DFT results

near-interface C_O plus H in an a-HfO2/a-InGa3Zn2O8 stack, 1.9 Å from interface 1 on the amorphous InGa3Zn2O8 side | DFT-HSE06 (remark: one site in one model; the passivant doesn't stay bonded at the defect; this method missed its lab check) | isotropic hyperfine constant a_iso for C-13 on the atom carrying the most spin, charge state +4: 126.9 MHz
Si vacancy with added H near the interface of nitrided SiO2 on 4H-SiC(11-20), 2.2 Å on the 4H-SiC side of interface 1 | DFT-HSE06 (remark: one site in one model; the passivant doesn't stay bonded at the defect; the defect moves or rebonds away from this site; its depth differs with its charge; this method missed its lab check) | isotropic hyperfine constant a_iso for C-13 on the atom carrying the most spin, charge state +1: 223.3 MHz